Simulation summary

| crystal | symmetry | case | method | remark | result |
|---|---|---|---|---|---|
| BaZnOSe | Cmcm | hole transport | HSE06 + spin-orbit coupling | - | peak relaxation-time-normalized power factor at 300 K 4.3 ×10¹⁰ W/(m K² s); peak relaxation-time-normalized power factor at 600 K 12 ×10¹⁰ W/(m K² s); peak relaxation-time-normalized power factor at 900 K 21 ×10¹⁰ W/(m K² s) |
| Sc3InS6 | R3 | hole transport | r²SCAN + spin-orbit coupling | - | peak relaxation-time-normalized power factor at 300 K 10 ×10¹⁰ W/(m K² s); peak relaxation-time-normalized power factor at 600 K 28 ×10¹⁰ W/(m K² s); peak relaxation-time-normalized power factor at 900 K 40 ×10¹⁰ W/(m K² s) |
| Li2ZnSnS4 | Pc | holes | r²SCAN + spin-orbit coupling | - | maximum S²σ/τ at 300 K for abs(S) ≥ 100 μV/K 11 ×10¹⁰ W/(m K² s) |
| Ca4MgSe5 | R-3m | negative charge carriers (e⁻) | r²SCAN + spin-orbit coupling | - | peak relaxation-time-normalized power factor at 300 K 10 ×10¹⁰ W/(m K² s); peak relaxation-time-normalized power factor at 600 K 23 ×10¹⁰ W/(m K² s); peak relaxation-time-normalized power factor at 900 K 36 ×10¹⁰ W/(m K² s) |
| Hg4Te3S | P-4m2 | electrons | r²SCAN + spin-orbit coupling | The undoped crystal's own electrons and holes change the coefficient by 10 μV/K or more up to 10¹⁸ per cm³ at 300 K, up to 10¹⁹ at 600 K and up to 10¹⁹ at 900 K, and the second set's often at heavier doping and lower temperature too. Those values hang on the gap, and on giving electrons and holes the same relaxation time. r2SCAN usually makes a gap too narrow. HSE06 gives these bands a gap of 0.02 eV | maximum S²σ/τ at 300 K for abs(S) ≥ 100 μV/K 1.4 ×10¹⁰ W/(m K² s) |
| alpha-Bi2O2(SeO3) | Aem2 | holes | HSE06 + spin-orbit coupling | - | peak relaxation-time-normalized power factor at 300 K 6.5 ×10¹⁰ W/(m K² s); peak relaxation-time-normalized power factor at 600 K 9.2 ×10¹⁰ W/(m K² s); peak relaxation-time-normalized power factor at 900 K 10 ×10¹⁰ W/(m K² s) |
| Zn2SiO5 | Imm2 | electrons | HSE06 + spin-orbit coupling | - | peak relaxation-time-normalized power factor at 300 K 3.0 ×10¹⁰ W/(m K² s); peak relaxation-time-normalized power factor at 600 K 8.2 ×10¹⁰ W/(m K² s); peak relaxation-time-normalized power factor at 900 K 15 ×10¹⁰ W/(m K² s) |
| VP2 | C2/m | electrons | r²SCAN + spin-orbit coupling | The undoped crystal's own electrons and holes change the coefficient by 10 μV/K or more up to 10²⁰ per cm³ at 300 K, up to 10²¹ at 600 K and up to 10²¹ at 900 K, and the second set's often at heavier doping and lower temperature too. Those values hang on the overlap, and on giving electrons and holes the same relaxation time. r2SCAN can close a real gap. HSE06 gives these bands no gap | peak relaxation-time-normalized power factor at 300 K 9.0 ×10¹⁰ W/(m K² s); peak relaxation-time-normalized power factor at 600 K 19 ×10¹⁰ W/(m K² s); peak relaxation-time-normalized power factor at 900 K 16 ×10¹⁰ W/(m K² s) |
| Zn4P6N12Te | I-43m | negative charge carriers (e⁻) | HSE06 + spin-orbit coupling | - | peak relaxation-time-normalized power factor at 300 K 12 ×10¹⁰ W/(m K² s); peak relaxation-time-normalized power factor at 600 K 31 ×10¹⁰ W/(m K² s); peak relaxation-time-normalized power factor at 900 K 51 ×10¹⁰ W/(m K² s) |
| potassium tetrachloroplatinate(II) (K2PtCl4) | P4/mmm | hole transport | r²SCAN + spin-orbit coupling | - | peak relaxation-time-normalized power factor at 300 K 18 ×10¹⁰ W/(m K² s); peak relaxation-time-normalized power factor at 600 K 20 ×10¹⁰ W/(m K² s); peak relaxation-time-normalized power factor at 900 K 17 ×10¹⁰ W/(m K² s) |
| CdAlSbTe | R3m | negative charge carriers (e⁻) | HSE06 + spin-orbit coupling | - | peak relaxation-time-normalized power factor at 300 K 11 ×10¹⁰ W/(m K² s); peak relaxation-time-normalized power factor at 600 K 42 ×10¹⁰ W/(m K² s); peak relaxation-time-normalized power factor at 900 K 90 ×10¹⁰ W/(m K² s) |
| trigonal strontium digermanide | - | negative charge carriers (e⁻) | r²SCAN + spin-orbit coupling | The undoped crystal's own electrons and holes change the coefficient by 10 μV/K or more up to 10²¹ per cm³ at 300 K, up to 10²¹ at 600 K and up to 10²¹ at 900 K, and the second set's often at heavier doping and lower temperature too. Those values hang on the overlap, and on giving electrons and holes the same relaxation time. r2SCAN can close a real gap. HSE06 gives these bands no gap | peak relaxation-time-normalized power factor at 300 K 8.5 ×10¹⁰ W/(m K² s); peak relaxation-time-normalized power factor at 600 K 36 ×10¹⁰ W/(m K² s); peak relaxation-time-normalized power factor at 900 K 72 ×10¹⁰ W/(m K² s) |
| ordered SrSe0.25S0.75 | P4/mmm | hole transport | HSE06 + spin-orbit coupling | - | peak relaxation-time-normalized power factor at 300 K 4.4 ×10¹⁰ W/(m K² s); peak relaxation-time-normalized power factor at 600 K 13 ×10¹⁰ W/(m K² s); peak relaxation-time-normalized power factor at 900 K 29 ×10¹⁰ W/(m K² s) |
| rubidium tetrafluoroaurate (RbAuF4) | I4/mcm | negative charge carriers (e⁻) | HSE06 + spin-orbit coupling | - | peak relaxation-time-normalized power factor at 300 K 9.5 ×10¹⁰ W/(m K² s); peak relaxation-time-normalized power factor at 600 K 9.0 ×10¹⁰ W/(m K² s); peak relaxation-time-normalized power factor at 900 K 7.2 ×10¹⁰ W/(m K² s) |
| InAsS | P21/m | electrons | HSE06 + spin-orbit coupling | - | peak relaxation-time-normalized power factor at 300 K 18 ×10¹⁰ W/(m K² s); peak relaxation-time-normalized power factor at 600 K 61 ×10¹⁰ W/(m K² s); peak relaxation-time-normalized power factor at 900 K 110 ×10¹⁰ W/(m K² s) |
| stannite copper magnesium tin selenide | - | negative charge carriers (e⁻) | HSE06 + spin-orbit coupling | - | maximum S²σ/τ at 300 K for abs(S) ≥ 100 μV/K 1.4 ×10¹⁰ W/(m K² s); maximum S²σ/τ at 600 K for abs(S) ≥ 100 μV/K 3.7 ×10¹⁰ W/(m K² s); maximum S²σ/τ at 900 K for abs(S) ≥ 100 μV/K 13 ×10¹⁰ W/(m K² s) |